Computed values

When Fm-3m SrO(100) on Fm-3m LaN(100) is calculated with r2SCAN+rVV10, the interface separation energy is 1.55 J m⁻², the minimum interfacial distance is 2.61 Å and the interface dipole (ID) is -0.888 eV.

When F-43m indium arsenide (110) grown on P-4m2 Si3Ge(112) [diamond structure (110)] is calculated with r2SCAN+rVV10, the interface separation energy is 1.54 J m⁻², the minimum interfacial distance is 2.36 Å and the interface dipole (ID) is -0.551 eV.

We ran r2SCAN+rVV10 on P63/mmc osmium(0001) grown on Fd-3m magnesium aluminate (111), fit 2 (remark: this method failed a lab check: work of separation) and found that its interface separation energy is 2.78 J m⁻².

We ran r2SCAN+rVV10 on P42/mnm iron(II) fluoride (001) grown on P-4m2 CdZnTe2(001) [zincblende (100)] and found that its interface separation energy is 0.680 J m⁻², its minimum interfacial distance is 2.09 Å and its interface dipole (ID) is -0.373 eV.